Relaxed structures from a DFT study of an O vacancy holding one H in amorphous In-Si oxide (In:Si = 14:1)

They can include metastable forms and reference structures, such as a clean host or a free molecule. Learned potentials proposed many of the starting structures, and made any amorphous part.

A periodic cell (HIn56O91Si4, charge +1), relaxed in r2SCAN:
152
Lattice="12.6 0 0 0 12.6 0 0 0 12.6" pbc="T T T"
O 12.389 2.166 0.073
In 5.682 6.204 0.243
O 10.471 6.208 0.188
O 0.519 5.262 0.327
O 1.361 11.491 0.308
In 6.748 11.671 0.312
O 4.778 1.743 0.57
In 10.329 2.171 0.589
Si 11.993 6.419 0.647
O 7.78 6.802 0.625
In 6.876 2.402 0.783
O 8.699 3.345 0.772
O 5.336 8.3 0.758
In 1.148 9.274 0.793
O 10.516 0.116 1.027
O 11.663 10.112 1.095
O 8.44 10.471 1.15
O 7.69 0.601 1.349
O 2.699 3.34 1.308
In 9.148 5.224 1.424
In 3.354 11.848 1.353
In 0.569 3.379 1.634
In 7.385 8.674 1.612
In 12.436 12.313 1.632
O 11.038 4.032 1.998
O 2.904 9.903 2.023
O 2.42 7.102 2.104
O 5.405 11.409 2.099
In 3.137 5.169 2.274
O 5.089 6.096 2.311
In 4.186 8.208 2.563
In 9.099 12.316 2.553
O 2.907 0.764 2.659
In 4.417 2.162 2.651
O 12.517 1.701 2.85
O 6.542 3.063 2.836
O 0.52 8.84 2.876
In 11.051 9.021 2.854
H 11.082 4.158 2.976
O 8.988 8.428 3.037
In 0.513 6.718 3.056
O 1.243 4.709 3.243
O 8.38 5.449 3.307
O 6.145 8.698 3.353
O 0.618 11.607 3.357
In 6.262 4.968 3.558
O 10.407 10.896 3.558
Si 5.94 11.836 3.578
O 7.51 11.467 3.745
O 5.758 0.833 3.784
O 4.16 3.945 3.788
O 9.238 1.408 3.857
In 1.897 9.993 3.999
In 1.453 0.832 4.218
In 11.057 2.111 4.53
In 8.893 6.937 4.643
O 3.535 8.487 4.622
In 8.68 9.977 4.555
In 7.35 2.04 4.67
O 11.461 4.163 4.745
O 5.19 11.101 4.85
O 10.811 7.999 4.895
O 2.629 11.762 4.985
O 1.057 6.768 5.143
O 6.513 6.2 5.197
O 1.816 2.642 5.337
In 5.812 8.29 5.341
O 12.268 0.625 5.397
In 0.91 4.582 5.413
In 11.523 11.283 5.38
O 0.495 9.878 5.646
In 3.752 3.288 5.774
Si 4.032 11.834 5.793
O 8.516 3.533 5.946
O 7.902 8.604 5.899
O 9.497 11.263 5.926
O 5.877 3.212 5.997
O 4.414 0.723 6.225
In 2.959 7.245 6.266
In 12.389 7.916 6.401
O 7.418 0.926 6.595
In 10.473 4.555 6.579
O 9.05 6.185 6.63
In 7.094 4.898 6.726
O 2.878 5.144 6.654
O 10.847 2.339 6.801
O 3.745 10.762 6.996
O 4.878 7.765 7.066
O 12.38 5.322 7.176
In 1.494 10.771 7.377
In 8.183 11.689 7.384
O 1.715 0.272 7.541
In 12.377 1.058 7.532
O 1.733 8.462 7.501
O 11.982 11.485 7.525
In 8.899 2.211 7.621
In 5.679 1.652 7.68
In 9.195 8.072 7.716
O 3.814 2.847 7.851
O 11.249 8.272 8.068
O 9.543 4.133 8.474
O 5.956 5.123 8.461
O 9.253 10.109 8.455
O 9.404 0.397 8.595
O 6.682 11.116 8.676
O 0.617 2.66 8.83
In 3.723 4.683 8.832
In 4.61 10.979 8.832
In 2.555 1.548 8.885
In 5.606 7.299 9.016
O 4.564 0.437 9.096
O 7.252 2.389 9.08
In 0.473 4.905 9.081
O 7.629 7.961 9.152
In 10.805 11.34 9.265
O 3.611 6.658 9.43
O 2.222 10.586 9.422
In 2.409 8.421 9.504
O 10.097 6.477 9.737
O 4.575 9.126 9.742
O 12.227 0.28 9.89
Si 9.947 4.844 9.877
O 0.734 6.971 9.922
In 7.877 9.944 10.051
In 11.516 8.097 10.247
O 4.637 3.11 10.344
In 6.624 4.137 10.321
O 11.435 4.318 10.322
O 2.128 4.513 10.323
In 8.435 0.902 10.42
In 12.054 2.242 10.617
O 11.937 10.191 10.684
O 8.624 4.757 10.843
In 1.149 11.75 10.813
O 2.456 0.919 10.873
O 6.313 6.385 10.853
O 9.179 11.538 10.89
O 9.997 2.017 11.106
In 8.399 6.952 11.125
In 4.611 0.857 11.16
O 9.55 8.729 11.196
O 6.697 0.756 11.502
In 1.94 6.325 11.622
O 6.633 9.969 11.69
O 2.534 8.554 11.759
In 4.551 9.424 11.818
O 4.386 11.524 12.147
In 3.788 3.572 12.154
O 6.036 4.11 12.437
O 12.569 7.724 12.423
In 10.148 10.435 12.365
O 3.629 5.619 12.589

A periodic cell (HIn56O91Si4, charge +1), relaxed in HSE06:
152
Lattice="12.6 0 0 0 12.6 0 0 0 12.6" pbc="T T T"
O 12.385 2.205 0.07
In 5.671 6.224 0.221
O 10.493 6.247 0.246
O 0.52 5.26 0.329
O 1.341 11.476 0.303
In 6.75 11.667 0.32
O 4.816 1.786 0.579
In 10.347 2.204 0.6
O 7.771 6.801 0.611
Si 12.02 6.428 0.697
O 5.341 8.318 0.748
In 6.901 2.422 0.806
O 8.716 3.364 0.796
In 1.147 9.28 0.79
O 10.518 0.18 1.091
O 11.63 10.126 1.089
O 8.416 10.442 1.126
O 7.687 0.601 1.344
O 2.705 3.363 1.298
In 9.162 5.244 1.425
In 3.338 11.831 1.38
In 0.581 3.394 1.634
In 7.392 8.648 1.623
In 12.417 12.298 1.627
O 11.049 4.042 2.011
O 2.902 9.89 2.017
O 2.445 7.078 2.138
O 5.402 11.428 2.106
In 3.145 5.155 2.297
O 5.094 6.076 2.282
In 4.183 8.205 2.555
In 9.092 12.345 2.565
O 2.937 0.774 2.651
In 4.448 2.153 2.66
O 12.536 1.72 2.853
O 6.576 3.07 2.861
O 0.528 8.859 2.872
In 11.07 9.066 2.862
H 11.097 4.159 2.984
O 9.014 8.451 3.031
In 0.536 6.731 3.071
O 1.252 4.712 3.256
O 8.383 5.508 3.295
O 6.139 8.662 3.348
O 0.679 11.627 3.304
In 6.281 4.98 3.527
O 10.411 10.926 3.577
Si 5.941 11.845 3.581
O 7.508 11.46 3.732
O 5.784 0.841 3.793
O 4.179 3.921 3.78
O 9.238 1.401 3.896
In 1.9 10.005 4
In 1.463 0.843 4.193
In 11.067 2.103 4.519
In 8.67 9.978 4.532
In 8.984 6.946 4.625
O 3.508 8.487 4.607
In 7.354 2.042 4.703
O 11.454 4.141 4.755
O 5.188 11.117 4.848
O 10.853 8.014 4.857
O 2.634 11.775 4.975
O 6.443 6.139 5.205
O 1.036 6.767 5.162
O 1.834 2.645 5.33
In 5.841 8.222 5.321
O 12.276 0.618 5.381
In 0.909 4.574 5.41
In 11.488 11.303 5.424
O 0.482 9.928 5.651
In 3.756 3.311 5.778
O 7.929 8.562 5.848
Si 4.028 11.84 5.792
O 9.476 11.205 5.942
O 5.867 3.186 6.025
O 8.501 3.524 5.97
O 4.423 0.714 6.242
In 2.963 7.259 6.267
In 12.401 7.964 6.377
O 7.426 0.924 6.619
In 10.471 4.53 6.581
O 2.896 5.158 6.621
O 9.068 6.177 6.595
In 7.081 4.882 6.719
O 10.828 2.308 6.802
O 4.886 7.792 7.04
O 3.723 10.779 7
O 12.389 5.226 7.181
In 1.486 10.788 7.391
In 8.203 11.698 7.402
In 12.385 1.072 7.514
O 1.727 8.47 7.49
O 11.963 11.523 7.548
O 1.703 0.275 7.567
In 8.89 2.208 7.643
In 5.674 1.652 7.686
In 9.172 8.076 7.687
O 3.799 2.853 7.861
O 11.222 8.217 8.02
O 9.539 4.132 8.47
O 5.961 5.126 8.456
O 9.267 10.102 8.466
O 9.391 0.399 8.625
O 6.696 11.071 8.632
In 3.717 4.693 8.826
In 4.647 10.974 8.799
In 2.56 1.549 8.892
O 0.598 2.615 8.862
In 5.594 7.312 8.993
O 4.585 0.423 9.108
O 7.244 2.386 9.09
In 0.45 4.888 9.087
O 7.615 7.959 9.115
O 3.611 6.679 9.35
In 10.803 11.344 9.295
O 2.155 10.562 9.425
In 2.394 8.417 9.502
O 4.551 9.147 9.733
O 10.092 6.465 9.752
Si 9.938 4.836 9.874
O 0.715 6.98 9.926
O 12.218 0.239 9.977
In 7.875 9.933 10.04
In 11.493 8.079 10.199
In 6.612 4.135 10.308
O 11.418 4.297 10.313
O 2.115 4.555 10.27
In 8.435 0.887 10.449
O 4.627 3.129 10.359
In 12.031 2.217 10.626
O 11.867 10.126 10.679
O 8.61 4.755 10.827
O 6.301 6.399 10.835
In 1.18 11.761 10.825
O 2.483 0.906 10.861
O 9.177 11.521 10.904
O 9.986 2.004 11.13
In 8.37 6.935 11.104
In 4.617 0.849 11.173
O 9.494 8.699 11.179
O 6.693 0.735 11.503
In 1.912 6.321 11.626
O 6.59 10.031 11.634
O 2.543 8.552 11.752
In 4.54 9.443 11.809
In 3.853 3.589 12.191
O 4.349 11.535 12.175
In 10.123 10.359 12.343
O 6.065 4.127 12.43
O 0.01 7.72 12.463
O 3.63 5.634 12.55

A periodic cell (HIn56O91Si4, charge +1), relaxed in r2SCAN:
152
Lattice="12.6 0 0 0 12.6 0 0 0 12.6" pbc="T T T"
O 3.629 5.664 0.077
O 0.5 5.295 0.324
In 5.705 6.2 0.321
O 10.473 6.153 0.307
O 1.368 11.494 0.319
In 6.717 11.626 0.302
In 10.299 2.147 0.422
O 4.725 1.758 0.575
O 8.627 3.318 0.615
Si 11.993 6.453 0.72
O 7.785 6.773 0.71
In 6.825 2.392 0.779
O 5.317 8.308 0.841
In 1.15 9.303 0.787
O 10.509 0.106 0.979
O 11.668 10.149 1.069
O 8.424 10.451 1.169
O 7.638 0.579 1.318
In 0.496 3.331 1.343
O 2.633 3.376 1.294
In 3.37 11.835 1.366
In 9.257 5.023 1.53
In 12.425 12.261 1.634
In 7.402 8.638 1.662
O 10.949 3.581 2.005
O 2.891 9.896 2.053
O 5.4 11.401 2.114
In 3.152 5.148 2.277
O 2.396 7.015 2.318
O 5.103 6.097 2.395
In 9.063 12.317 2.5
O 0.101 1.623 2.621
O 2.921 0.726 2.698
In 4.41 2.145 2.657
In 4.181 8.204 2.651
O 6.54 3.084 2.836
O 0.532 8.874 2.843
In 11.064 9.072 2.816
O 9.04 8.428 3.076
O 0.934 4.597 3.223
In 0.425 6.777 3.193
O 8.424 5.406 3.358
O 6.182 8.693 3.424
O 10.363 10.912 3.517
O 0.488 11.621 3.474
H 0.052 4.373 3.619
In 6.295 4.96 3.623
Si 5.921 11.859 3.587
O 5.771 0.861 3.772
O 9.23 1.403 3.789
O 4.096 3.916 3.784
O 7.491 11.499 3.769
In 11.048 2.376 3.869
In 1.875 10.009 4.034
In 1.409 0.895 4.214
In 8.645 9.991 4.532
In 9.111 6.891 4.612
In 7.389 2.028 4.675
O 11.111 7.714 4.666
O 3.505 8.543 4.655
O 5.138 11.157 4.846
O 11.639 4.083 4.931
O 2.567 11.811 4.997
O 1.153 6.689 5.203
O 12.06 0.935 5.256
O 6.517 6.107 5.308
In 11.537 11.458 5.262
O 1.863 2.659 5.382
In 5.958 8.181 5.392
O 0.443 9.884 5.645
In 1.026 4.579 5.721
In 3.837 3.224 5.786
Si 3.986 11.89 5.784
O 8.639 3.444 5.95
O 8.038 8.537 5.887
O 9.531 11.199 5.92
O 5.964 3.217 5.991
O 4.39 0.788 6.188
In 3.03 7.273 6.294
In 12.448 7.899 6.415
O 7.42 0.89 6.588
O 9.197 6.176 6.58
In 10.549 4.472 6.689
O 2.961 5.14 6.697
In 7.256 4.847 6.818
O 3.705 10.829 6.998
O 4.925 7.837 7.09
O 12.407 5.399 7.3
In 8.171 11.623 7.338
In 12.443 1.162 7.381
In 1.456 10.804 7.356
O 11.977 11.611 7.398
O 1.731 0.319 7.473
O 10.933 2.522 7.547
O 1.754 8.471 7.491
In 5.701 1.622 7.685
In 8.9 2.169 7.673
In 9.234 8.01 7.774
O 3.871 2.842 7.864
O 11.293 8.307 8.055
O 9.199 4.323 8.434
O 5.99 5.124 8.495
O 9.27 10.07 8.459
O 9.325 0.305 8.578
O 6.675 11.071 8.649
O 0.775 2.749 8.827
In 4.606 10.957 8.821
In 2.579 1.539 8.878
In 3.755 4.673 8.851
In 5.608 7.297 9.043
O 4.568 0.415 9.087
O 7.227 2.358 9.09
In 0.507 4.935 9.197
O 7.62 7.951 9.158
In 10.814 11.367 9.166
O 3.597 6.67 9.367
O 2.152 10.59 9.408
In 2.393 8.437 9.502
O 10.042 6.56 9.71
O 12.235 0.271 9.798
Si 9.821 4.933 9.808
O 4.535 9.129 9.764
O 0.728 7.005 9.977
In 7.88 9.926 10.043
O 11.305 4.332 10.15
In 11.887 2.246 10.345
In 6.622 4.143 10.35
In 11.501 8.136 10.255
In 8.334 0.832 10.382
O 4.627 3.102 10.352
O 2.188 4.575 10.436
O 11.897 10.234 10.66
In 1.11 11.784 10.814
O 2.465 0.882 10.859
O 8.588 4.837 10.878
O 6.273 6.449 10.917
O 9.124 11.523 10.891
O 9.886 2.009 10.959
In 4.575 0.843 11.168
In 8.366 6.984 11.226
O 9.559 8.726 11.246
O 6.633 0.713 11.502
In 1.952 6.377 11.68
O 6.636 9.91 11.689
O 2.531 8.549 11.794
In 4.564 9.384 11.845
In 3.749 3.618 12.135
O 4.395 11.491 12.164
O 12.344 2.176 12.381
O 5.976 4.117 12.44
In 10.133 10.479 12.353
O 12.537 7.753 12.47

A periodic cell (HIn56O91Si4, charge +1), relaxed in HSE06:
152
Lattice="12.6 0 0 0 12.6 0 0 0 12.6" pbc="T T T"
O 3.626 5.673 0.043
O 0.503 5.263 0.337
In 5.697 6.229 0.287
O 1.344 11.481 0.325
In 6.716 11.624 0.308
In 10.319 2.147 0.443
O 10.504 6.191 0.394
O 4.768 1.801 0.582
O 8.655 3.323 0.643
O 7.766 6.799 0.68
In 6.853 2.415 0.799
Si 12.037 6.438 0.782
O 5.309 8.331 0.826
In 1.148 9.306 0.79
O 10.513 0.137 1.036
O 11.638 10.136 1.068
O 8.398 10.432 1.147
O 7.636 0.58 1.31
O 2.643 3.39 1.271
In 0.52 3.316 1.353
In 3.363 11.815 1.392
In 9.313 5.007 1.553
In 12.411 12.245 1.649
In 7.402 8.624 1.673
O 10.971 3.569 2.021
O 2.881 9.889 2.051
O 5.4 11.412 2.128
In 3.184 5.129 2.267
O 2.435 6.984 2.341
O 5.12 6.077 2.353
In 9.052 12.333 2.51
O 0.115 1.618 2.627
In 4.174 8.207 2.642
O 2.939 0.737 2.678
In 4.447 2.123 2.669
O 0.536 8.885 2.849
In 11.077 9.095 2.837
O 6.578 3.083 2.861
O 9.046 8.451 3.075
In 0.481 6.784 3.188
O 0.95 4.579 3.256
O 8.445 5.457 3.339
O 6.159 8.648 3.416
O 10.372 10.936 3.526
O 0.505 11.627 3.469
H 0.04 4.388 3.582
In 6.334 4.977 3.57
Si 5.93 11.855 3.598
O 5.802 0.857 3.785
O 9.237 1.407 3.808
O 4.113 3.89 3.762
O 7.495 11.472 3.762
In 11.065 2.362 3.874
In 1.873 10.02 4.043
In 1.428 0.902 4.202
In 8.674 9.996 4.533
In 9.152 6.909 4.607
O 3.443 8.546 4.631
In 7.399 2.028 4.705
O 11.078 7.815 4.696
O 11.614 4.074 4.929
O 5.146 11.163 4.858
O 2.587 11.827 4.974
O 1.106 6.7 5.213
O 12.087 0.929 5.253
O 6.484 6.064 5.287
In 11.535 11.48 5.28
O 1.877 2.665 5.374
In 5.993 8.135 5.375
In 1.008 4.576 5.694
O 0.444 9.938 5.665
In 3.831 3.266 5.786
Si 3.986 11.893 5.786
O 8.049 8.527 5.856
O 9.536 11.194 5.925
O 5.941 3.193 6.022
O 8.605 3.444 5.97
O 4.398 0.778 6.207
In 3.02 7.289 6.288
In 12.448 7.958 6.391
O 7.428 0.896 6.611
O 2.957 5.155 6.647
O 9.183 6.167 6.56
In 10.536 4.46 6.687
In 7.228 4.837 6.799
O 4.933 7.843 7.046
O 3.68 10.844 7.003
O 12.41 5.317 7.303
In 8.202 11.643 7.349
In 12.438 1.176 7.377
In 1.44 10.827 7.386
O 11.96 11.642 7.426
O 1.713 0.326 7.495
O 10.904 2.494 7.491
O 1.742 8.472 7.483
In 5.69 1.635 7.686
In 8.884 2.177 7.699
In 9.209 8.015 7.74
O 3.844 2.855 7.871
O 11.26 8.249 8.017
O 9.216 4.316 8.436
O 5.991 5.129 8.483
O 9.286 10.069 8.461
O 9.316 0.316 8.61
O 6.698 11.03 8.598
In 3.743 4.688 8.844
In 4.656 10.958 8.779
In 2.578 1.541 8.882
O 0.743 2.704 8.863
In 5.598 7.313 9.012
O 4.588 0.405 9.095
O 7.217 2.36 9.102
O 7.609 7.956 9.12
In 0.479 4.919 9.199
In 10.81 11.372 9.198
O 3.6 6.694 9.278
O 2.074 10.563 9.418
In 2.377 8.431 9.498
O 10.039 6.543 9.733
O 4.511 9.154 9.742
Si 9.821 4.92 9.815
O 12.217 0.234 9.889
O 0.702 7.016 9.981
In 7.885 9.92 10.028
O 11.295 4.309 10.161
In 11.475 8.124 10.196
In 6.613 4.148 10.33
In 8.342 0.825 10.412
In 11.889 2.221 10.381
O 4.616 3.129 10.357
O 2.171 4.625 10.38
O 11.842 10.175 10.658
O 2.488 0.864 10.846
In 1.128 11.783 10.833
O 8.575 4.83 10.868
O 6.262 6.463 10.887
O 9.127 11.507 10.902
O 9.891 1.989 10.992
In 4.582 0.833 11.177
In 8.342 6.97 11.206
O 9.517 8.701 11.224
O 6.63 0.69 11.496
O 6.596 9.971 11.63
In 1.916 6.376 11.688
O 2.541 8.547 11.781
In 4.553 9.404 11.827
In 3.812 3.63 12.161
O 4.37 11.503 12.195
In 10.112 10.413 12.339
O 12.347 2.185 12.4
O 6.008 4.137 12.429
O 0.014 7.718 12.529
